## NaRh2As2 in #139
r²SCAN+rVV10 results
volume: 18.8 Å³ per atom